Calculated properties

hexagonal LaRh2(10-10) slab [P6_3/mmc], 4.6 Å slab by GGA-PBEsol → D(E) averaged from about 0.2 eV below to about 0.2 eV above EF 1.404 states/eV per atom
tetragonal Ni6SnTeSe(1 0 0) slab [I4mm], 5.6 Å slab by HSEsol (remark: doubtful: the cells may differ in a second way, such as a distortion that only some of them made, so their differences needn't come from the stated change) → D(E) averaged from about 0.2 eV below to about 0.2 eV above EF 0.308 states/eV per atom
trigonal CoNiCu6(11-20) slab [P3m1], 6.2 Å slab by HSE → D(E) averaged from about 0.2 eV below to about 0.2 eV above EF 0.224 states/eV per atom, spin polarization around the Fermi energy 0.21 %, maximum spin magnetic moment on a single atom 2.060 μ_B
tetragonal HfZr4Zn(1 1 0) slab [P4/mmm], 6.6 Å slab by r²SCAN+SOC → D(E) averaged from about 0.2 eV below to about 0.2 eV above EF 1.341 states/eV per atom
rhombohedral NbV2C2(11-20) slab [R-3m], 9.0 Å slab by HSE03 → D(E) averaged from about 0.2 eV below to about 0.2 eV above EF 0.518 states/eV per atom
triclinic Pd8GaTe2(0 1 0) slab [P-1], 12.0 Å slab by EV93 → D(E) averaged from about 0.2 eV below to about 0.2 eV above EF 0.524 states/eV per atom
tetragonal Ca4Sb2N [I4/mmm] by r²SCAN → D(E) averaged from about 0.2 eV below to about 0.2 eV above EF 0.460 states/eV per atom
YScCu, film with its surfaces parallel to the (110) planes, approximately 12 Å thick, indexed in the unit cell of the ordered structure by HSE → D(E) averaged from about 0.2 eV below to about 0.2 eV above EF 0.980 states/eV per atom